Computed values

| formula | space group | case | theory | remark | result |
|---|---|---|---|---|---|
| BaAg2SiS4 | I222, #23 | - | SevenNet-0 (machine-learned potential) | without LO-TO splitting | ω_max(Γ) 443 cm-1 |
| TaRu2Pt | I-4m2, #119 | - | DFT-r2SCAN | - | a-axis lattice constant 3.890 Å; lattice constant c 7.832 Å; volumetric mass density 16.20 g/cm³; mean nearest-neighbour distance 2.751 Å |
| K3NaMoWO8 | P3m1 | +1% uniaxial strain along [11-20] | MACE-MPA-0 (machine-learned potential) | doubtful: the cells may differ in a second way, such as a distortion that only some of them made, so their differences needn't come from the stated change | lowest zone-center optical phonon frequency (negative if imaginary) 25.33 cm-1 |
| Rb4H2O2BrCl | Pm, #6 | - | DFT-PBEsol | - | Γ-point frequency of the computational cell's topmost phonon branch 3647 cm-1; mixing enthalpy with respect to P21/m Rb2HOBr and P21/m Rb2HOCl 1.9 meV per atom |
| Ru3ZnSi2 | P4/mmm | - | DFT-PBEsol | - | D(E) averaged from about 0.2 eV below to about 0.2 eV above E_F 0.630 states/eV per atom; G_VRH 106.9 GPa; Young's modulus (Voigt–Reuss–Hill average) 279.5 GPa; elastic modulus C11 417.1 GPa; elastic modulus C12 176.6 GPa; elastic modulus C13 158.8 GPa |
| TiRh2Al3 | P4/mmm, #123 | - | PET-OMat-S (machine-learned potential) | - | lowest zone-center optical phonon frequency (negative if imaginary) 108.4 cm-1 |
| FeNiP | P4/nmm | - | rev-vdW-DF2 | - | cell volume per atom 11.3 Å3/atom |
| V3W2 | I4/mmm, #139 | - | r²SCAN-L | - | cell volume per atom 14.4 Å3/atom |
| TiVMo2O6 | R3, #146 | (0001) plane strained biaxially by +3.6% | PET-OMat-S (machine-learned potential) | without LO-TO splitting | ω_max(Γ) 586 cm-1 |
| Ag3H2F | I4/mmm | - | DFT-r2SCAN | - | lowest zone-center optical phonon frequency (negative if imaginary) -279.3 cm-1 |
| Co2HfSi2 | I4/mmm, #139 | - | DFT-PBEsol | - | D(E) averaged from about 0.2 eV below to about 0.2 eV above E_F 0.503 states/eV per atom; Drude ħω_p (rms average over x, y and z) 4.497 eV; unscreened plasma energy in the basal plane 3.745 eV; unscreened plasma frequency along c 5.711 eV; mean ρ_0 × λ over crystal directions 12.12 10⁻¹⁶ Ω m²; basal-plane ρλ 16.14 10⁻¹⁶ Ω m² |
| Sc3In2AlN6 | P-3m1, #164 | - | rev-vdW-DF2 | doubtful: it includes the strain energy of another functional's geometry | ΔE_f -1.16 eV atom⁻¹ |
| ZrIn6 | Fm-3m, #225 | - | WC | - | ΔE_f -0.13 eV atom⁻¹ |
| CaTiB4 | P6/mmm, #191 | - | DFT-HSE06 | - | cell volume per atom 10.1 Å3/atom |
| Pb3Sn3S4Se2 | P3m1, #156 | - | B3PW91 | - | theoretical E_gap 0.87 eV |
| aluminum monoxycarbide | R-3m, #166 | (10-10) plane strained biaxially by +2.25% | TASK | - | theoretical minimum direct band gap 1.886 eV |
| MgY3O | Pm-3m | - | DFT (LDA) | - | ΔE_f -1.42 eV atom⁻¹ |
| TeAt | P-1, #2 | - | rev-vdW-DF2 | - | theoretical E_gap 0.00 eV |
| SnGeSi4 | Imm2, #44 | - | M05-2X | - | theoretical minimum direct band gap 2.664 eV |
| NaAlS2 | R-3m, #166 | - | MACE-MPA-0 (machine-learned potential) | - | bulk modulus B_0 60 GPa |
| Hf3TiP4 | P3m1 | at 5 GPa | DFT-r2SCAN | - | a-axis lattice constant 3.586 Å; lattice constant c 12.08 Å; volumetric mass density 8.727 g/cm³; mean nearest-neighbour distance 2.523 Å; smallest first-neighbour distance of titanium 2.426 Å; maximum distance from Ti to its first-shell neighbors 2.572 Å |
| YZnNS | R-3m, #166 | - | rVV10 | - | ΔE_f -0.97 eV atom⁻¹ |
| Ba3PtO4 | I4/mmm, #139 | (001) plane strained biaxially by -1% | PET-OMat-S+D3(BJ) (machine-learned potential) | - | lowest zone-center optical phonon frequency (negative if imaginary) 29.83 cm-1 |
| CuAg | P6/mmm, #191 | - | SOGGA | - | D(E) averaged from about 0.2 eV below to about 0.2 eV above E_F 0.316 states/eV per atom; G_VRH 34.93 GPa; Young's modulus (Voigt–Reuss–Hill average) 94.85 GPa; elastic modulus C11 175.8 GPa; elastic modulus C12 101.3 GPa; elastic modulus C13 67.11 GPa |